Computed values

Calculations on the (001) surface plane of C54 Si2Ti (17.0 Å film) with PBEsol yield a density of states within about 0.2 eV of the Fermi energy of 0.478 states/eV per atom.